Crystal & Symmetry & Functional & Remark & ΔE$_f$ [eV atom⁻¹] \\
\hline
Y$_6$Al$_2$N & Fm$\bar{3}$m, No. 225 & DFT-HSE06 & doubtful: it includes the strain energy of another functional's geometry & -0.65 \\
Fe$_2$Mn$_2$Al & R$\bar{3}$m, No. 166 & PET-OMat-S (machine-learned potential) & - & -0.09 \\
CsBeAs & P63/mmc & vdW-DF3-opt1 & - & -0.42 \\
Ba2SiGeO6 & P21 & DFT-HSE06 & - & -2.72 \\
HfIr2Zn & Fm-3m & MACE-MPA-0 (machine-learned potential) & - & -0.72 \\
LiAgAl$_2$S$_4$ & I$\bar{4}$2m, No. 121 & DFT (LDA) & doubtful: it includes the strain energy of another functional's geometry & -1.09 \\
Y$_3$Ga$_5$O$_4$ & C2, No. 5 & DFT-r2SCAN & - & -1.70 \\
TaPd & P4/mmm & DFT-r2SCAN & - & -0.28 \\
HfPt$_2$Ag & P4/mmm, No. 123 & mBEEF & - & -0.82 \\
MgZnSn$_2$As$_4$ & Pc, No. 7 & DFT-HSE06 & - & -0.32 \\
Ga$_2$S$_2$Te & R3m, No. 160 & LAK & doubtful: it includes the strain energy of another functional's geometry & -0.40 \\
LiScNiSi & F$\bar{4}$3m, No. 216 & DFT-HSE06 & doubtful: it includes the strain energy of another functional's geometry & -0.70 \\